DFT results

Au2Ba8S [#12] | DFT-r2SCAN | electronic density of states N(EF) with SO coupling: 0.75 per eV per atom